{"compound": "Ni6GdLa2", "space_group": "P-3m1", "method": "DFT-r2SCAN", "G-modulus [GPa]": 35.3, "tensile modulus [GPa]": 96}
{"compound": "layered lithium chromium oxide", "space_group": "R-3m", "method": "r2SCAN+rVV10", "G-modulus [GPa]": 90, "tensile modulus [GPa]": 223}
{"compound": "Ag2CsTe2", "space_group": "I4/mmm", "method": "r2SCAN+rVV10", "G-modulus [GPa]": 11, "tensile modulus [GPa]": 30}
{"compound": "strontium metavanadate", "space_group": "C2/m", "method": "DFT-r2SCAN", "G-modulus [GPa]": 22, "tensile modulus [GPa]": 53}
{"compound": "stannite-type HgCu2SiTe4", "method": "r2SCAN+rVV10", "G-modulus [GPa]": 24, "tensile modulus [GPa]": 63}
{"compound": "NiMgBiRbO6", "space_group": "P312", "method": "r2SCAN+rVV10", "G-modulus [GPa]": 28, "tensile modulus [GPa]": 72}
{"compound": "LiLaIrIn4", "space_group": "P4/mmm", "method": "DFT-r2SCAN", "G-modulus [GPa]": 39, "tensile modulus [GPa]": 99}
{"compound": "CuHfMg", "space_group": "P4/nmm", "method": "DFT-PBE", "G-modulus [GPa]": 50, "tensile modulus [GPa]": 123}
{"compound": "Tl2Ag2ICl3", "space_group": "Fmm2", "method": "r2SCAN+rVV10", "G-modulus [GPa]": 7, "tensile modulus [GPa]": 20}
{"compound": "Ga2Gd", "space_group": "P6/mmm", "method": "DFT-r2SCAN", "G-modulus [GPa]": 63, "tensile modulus [GPa]": 150}
{"compound": "CuFeNaAs2", "space_group": "I-4m2", "method": "DFT-r2SCAN", "G-modulus [GPa]": 13.3, "tensile modulus [GPa]": 34.9}
{"compound": "Mo3Ga3GeSi2", "space_group": "C2", "method": "DFT-r2SCAN", "G-modulus [GPa]": 128, "tensile modulus [GPa]": 313}